Simulation summary

HSE06 predicts that Ti₂TaBa₃O₉ (#164) has a density of states within about 0.4 eV of the Fermi energy of 0.187 states/eV per atom. TASK gives In₄AuNi₇ (#187) a density of states within about 0.4 eV of the Fermi energy of 0.654 states/eV per atom. BEEF-vdW predicts that Ni₄PtPd₄Co₄ (#87) has a density of states within about 0.4 eV of the Fermi energy of 1.178 states/eV per atom, a near-EF spin polarization of -68.41 % and a maximum atom-resolved spin moment of 1.881 μB. PBEsol gives Ru₆Ti₅ (#71) ((100) biaxial strain, ε = +2%) a density of states within about 0.4 eV of the Fermi energy of 0.714 states/eV per atom, an E(ε) − E(0) of 10.45 meV atom⁻¹ and a mean biaxial stress (tension positive) of 5.855 GPa. PBEsol gives Ru₃Zr₃Si₂Ge (#189) (ordered P6̄2m structure with 50% unlike-atom pairs) a density of states within about 0.4 eV of the Fermi energy of 0.472 states/eV per atom. BEEF-vdW gives Cu₃PtY₂La₂ (#25) (ordered Pmm2 structure with 75% unlike-atom pairs) a density of states within about 0.4 eV of the Fermi energy of 0.909 states/eV per atom. r²SCAN gives Cu₃Ni₆Ru₄Co₂ (#12) (-1.5% [010] uniaxial strain) a density of states within about 0.4 eV of the Fermi energy of 0.931 states/eV per atom, a near-EF spin polarization of -29.65 % and a maximum atom-resolved spin moment of 1.672 μB. optB88-vdW predicts that Ga₃In₈ (#12) (at the lattice parameters of In₈Sn₃) (remark: doubtful: the k-mesh, or the interpolation on it, may be too coarse) has a density of states within about 0.4 eV of the Fermi energy of 0.504 states/eV per atom. PBEsol predicts that TiZr₃Se₄ (#43) ((100) biaxial strain, ε = -1.6%) has a density of states within about 0.4 eV of the Fermi energy of 0.460 states/eV per atom, an E(ε) − E(0) of 6.797 meV atom⁻¹ and a mean biaxial stress (tension positive) of -3.659 GPa. LDA predicts that Al₃Mn₄Hf₂ (#164) (non-spin-polarized) has a density of states within about 0.4 eV of the Fermi energy of 1.253 states/eV per atom. HSE06+D3(BJ) predicts that Al₂P₄N₃As₃ (#38) (at the lattice parameters of Al₂B₄N₃As₃) has a density of states within about 0.4 eV of the Fermi energy of 0.221 states/eV per atom. rev-vdW-DF2 gives arsenic dioxide (#53) (P = 3 GPa) a density of states within about 0.4 eV of the Fermi energy of 0.039 states/eV per atom. LDA predicts that Ta₂Zr₂Se₇Te (#6) has a density of states within about 0.4 eV of the Fermi energy of 0.429 states/eV per atom. HSE03 gives Zr₃HfSiC₂ (#63) a density of states within about 0.4 eV of the Fermi energy of 0.373 states/eV per atom. r2SCAN+D3(BJ) gives WNbTaZrS₈ (#8) a density of states within about 0.4 eV of the Fermi energy of 0.477 states/eV per atom. r2SCAN+D3(BJ) predicts that Pt₃NbS₈ (#164) ((0001) biaxial strain, ε = +2.4%) has a density of states within about 0.4 eV of the Fermi energy of 0.215 states/eV per atom, an E(ε) − E(0) of 13.98 meV atom⁻¹ and a mean biaxial stress (tension positive) of 4.880 GPa.